Simulation summary

Q: What does rev-vdW-DF2 give for the CH3CH2CH2CH adsorbate on the Al/Ni-terminated NiAl(110) facet?
A: The q_Bader(ads) is -0.89 e, the ΔΦ_ads at an area of 0.94 nm² per adsorbate is -0.43 eV and the maximum harmonic vibrational wavenumber of the adsorbate is 3006 cm^-1.

Task: estimate the r²SCAN+rVV10 result for W(NtBu)2(NMe2)2 adsorbed on bare cubic TaN(100), distorted (coverage 0.65 per nm², intact) (remark: the thin slab distorts; the surface is metastable, as it has a lower form; at best metastable, as a reacted form is lower in r2SCAN+rVV10; a bond of the surface opens).
Answer: total Bader charge summed over the adsorbate atoms, net of nuclear charge -0.54 e and ΔΦ -0.51 eV

Task: estimate the rev-vdW-DF2 result for adsorbed CH3NC(CH3)O on Ni(111).
Answer: q_Bader(ads) -0.48 e, ΔΦ_ads at an area of 0.85 nm² per adsorbate -1.05 eV and maximum harmonic vibrational wavenumber of the adsorbate 3066 cm^-1

Task: estimate the r²SCAN+rVV10 result for SiMe2(NMe2)2 adsorbed on bare Rh(111) (coverage 1.01 per nm², intact).
Answer: total Bader charge summed over the adsorbate atoms, net of nuclear charge 0.18 e and ΔΦ -2.08 eV

Q: What does rev-vdW-DF2 give for OH on O/Ir(111) at an O precoverage of 9.7 atoms/nm² (1.03 nm² cell) (remark: the layer rearranges into a higher form than its reference, and a lower one may exist; the search may have missed a lower arrangement of the layer)?
A: The q_Bader(ads) is -0.36 e, the Δφ on adsorption is 0.03 eV and the maximum harmonic vibrational wavenumber of the adsorbate is 3585 cm^-1.

Task: estimate the r²SCAN+rVV10 result for Si2H6 adsorbed on bare MgO(100) (coverage 0.71 per nm², intact) (remark: some Bader basins are ill defined).
Answer: total Bader charge summed over the adsorbate atoms, net of nuclear charge -0.08 e

Task: estimate the r²SCAN+rVV10 result for acetone adsorbed on hydroxylated α-Al2O3(0001), with 15.3 bridging OH per nm² (coverage 0.73 per nm², intact).
Answer: total Bader charge summed over the adsorbate atoms, net of nuclear charge 0.01 e and change in vacuum level on adsorption -0.19 eV

Task: estimate the r²SCAN+rVV10 result for HfBr4 on an initially clean (100) surface of TiN (coverage 0.86 per nm², intact).
Answer: total Bader charge summed over the adsorbate atoms, net of nuclear charge -0.54 e and ΔΦ 1.00 eV

Task: estimate the r²SCAN+rVV10 result for AlMe2Cl adsorbed on bare wurtzite ZnO(10-10) (coverage 0.75 per nm², intact) (remark: at best metastable, as a reacted form is lower in r2SCAN+rVV10).
Answer: total Bader charge summed over the adsorbate atoms, net of nuclear charge 0.13 e and change in vacuum level on adsorption 0.24 eV

Q: What does rev-vdW-DF2 give for CHCHCHCHCH on the silicon-terminated PtSi(011) surface, Miller index referred to axes b < a < c?
A: The q_Bader(ads) is -1.45 e, the ΔΦ_ads at an area of 1.58 nm² per adsorbate is -0.34 eV and the maximum harmonic vibrational wavenumber of the adsorbate is 3036 cm^-1.

Q: What does r²SCAN+rVV10 give for atomic Cl adsorbed on bare Si(111), with adatoms and rest atoms (2×2) (coverage 0.65 per nm²) (remark: the gap nearly closes, so it's sensitive to the cell and method; some Bader basins are ill defined)?
A: The total Bader charge summed over the adsorbate atoms, net of nuclear charge is -0.78 e.

Q: What does rev-vdW-DF2 give for HCl adsorbed on (112)-oriented, Si-terminated tetragonal MoSi2 after predeposition of 4.8 Si atoms per nm² (1.24 nm² cell)?
A: The q_Bader(ads) is -0.08 e, the Δφ on adsorption is 0.13 eV and the maximum harmonic vibrational wavenumber of the adsorbate is 2442 cm^-1.

Q: What does rev-vdW-DF2 give for CH2NH2 adsorbed on Si-terminated C54-TiSi2(111)?
A: The q_Bader(ads) is -0.60 e, the ΔΦ_ads at an area of 1.36 nm² per adsorbate is -0.55 eV and the maximum harmonic vibrational wavenumber of the adsorbate is 3408 cm^-1.

Task: estimate the r²SCAN+rVV10 result for O2/Ge(100)-(2×1) with OH and H on opposite ends of each dimer and every OH on the same side of the row (coverage 0.78 per nm², intact) (remark: at best metastable, as a reacted form is lower in r2SCAN+rVV10; a bond of the surface opens).
Answer: total Bader charge summed over the adsorbate atoms, net of nuclear charge -1.29 e, change in vacuum level on adsorption 0.25 eV and modulus of the adsorbate's Hirshfeld-projected spin magnetic moment 0.00 μ_B

Q: What does rev-vdW-DF2 give for Ru(chd)(CO)3 adsorbed on Ru(0001) precovered with 10.1 O per nm² (1.59 nm² cell, chd: 1,3-cyclohexadiene)?
A: The q_Bader(ads) is -0.93 e, the Δφ on adsorption is -1.28 eV and the maximum harmonic vibrational wavenumber of the adsorbate is 3101 cm^-1.

Q: What does r²SCAN+rVV10 give for PH3 on chlorine-terminated monoclinic HfO2(-111) with terminal and bridging Cl densities of 2.3 and 6.9 per nm² (coverage 0.76 per nm², intact)?
A: The total Bader charge summed over the adsorbate atoms, net of nuclear charge is 0.02 e and the change in vacuum level on adsorption is -0.19 eV.

Q: What does r²SCAN+rVV10 give for hexafluoroacetylacetone (enol) adsorbed on Si0.5Ge0.5(100)-(2×1), with one Cl on each dimer atom (coverage 0.82 per nm², intact) (remark: one random arrangement of the alloy)?
A: The total Bader charge summed over the adsorbate atoms, net of nuclear charge is -0.01 e and the change in vacuum level on adsorption is -0.09 eV.

Q: What does rev-vdW-DF2 give for CCCHCCF/θ-CuAl2(001) (Al-terminated)?
A: The q_Bader(ads) is -3.10 e, the ΔΦ_ads at an area of 1.46 nm² per adsorbate is 0.25 eV and the maximum harmonic vibrational wavenumber of the adsorbate is 3061 cm^-1.

Q: What does rev-vdW-DF2 give for cyclo[CH2CHCHCHCHCH](ads) on Mo3Si(110), Si-terminated?
A: The q_Bader(ads) is -1.25 e, the ΔΦ_ads at an area of 1.35 nm² per adsorbate is -0.57 eV and the maximum harmonic vibrational wavenumber of the adsorbate is 3094 cm^-1.

Task: estimate the rev-vdW-DF2 result for TaCp(CO)4 adsorbed on Al-terminated Al3Ta(110) precovered with 17.2 Al per nm² (1.86 nm² cell).
Answer: q_Bader(ads) -2.39 e, Δφ on adsorption -0.48 eV and maximum harmonic vibrational wavenumber of the adsorbate 3157 cm^-1

Task: estimate the rev-vdW-DF2 result for CH2OH adsorbed on Ni-terminated δ-Ni2Si(100) (axes b < a < c).
Answer: q_Bader(ads) -0.20 e, ΔΦ_ads at an area of 1.05 nm² per adsorbate -0.31 eV and maximum harmonic vibrational wavenumber of the adsorbate 3592 cm^-1

Task: estimate the r²SCAN+rVV10 result for adsorbed TiCl4 on bare Mo(110) (coverage 0.89 per nm², intact) (remark: partly dissociated, with a bond stretched by over 18%; at best metastable, as a reacted form is lower in r2SCAN+rVV10).
Answer: total Bader charge summed over the adsorbate atoms, net of nuclear charge -1.28 e and ΔΦ -0.30 eV

Task: estimate the r²SCAN+rVV10 result for SiF4 adsorbate on hydroxylated rutile SnO2(110) with surface densities of 4.7 nm⁻² terminal OH and 4.7 nm⁻² bridging OH (coverage 0.78 per nm², intact).
Answer: total Bader charge summed over the adsorbate atoms, net of nuclear charge -0.05 e and change in vacuum level on adsorption 0.96 eV

Q: What does rev-vdW-DF2 give for CH2C adsorbed on Ru/Si-terminated CsCl-type RuSi(110)?
A: The q_Bader(ads) is -1.05 e, the ΔΦ_ads at an area of 0.97 nm² per adsorbate is -0.20 eV and the maximum harmonic vibrational wavenumber of the adsorbate is 3078 cm^-1.